DFT results

formula, functional, highest hole effective mass in any crystal direction [mₑ], separation ΔE between the top valence band and the next lower band at the hole band edge [eV], minimum energy separation to the next conduction band for states near the CBM [eV], smallest separation ΔE_min to the next band for near-edge hole states [eV]
γ-silver(I) iodide, r2SCAN+rVV10, 0.81, 0.00, 4.35, 0.00